First-principles data

With LDA, we obtain for CsKRbAu₃As₂ (space group R3m) (SL with (m, n) = (1, 1)) (remark: doubtful: it includes the strain energy of another functional's geometry) a ΔHf of -0.45 eV atom⁻¹.